Computed values

Formula	Space group	Case	Functional	Volume [Å³/atom]
ordered Sn0.25Si0.75O2	C2/m	(010) in-plane biaxial strain of -2%	PBE	9
Na3BiSe4 (sodium bismuth selenide)	I-43m	-	PBEsol	26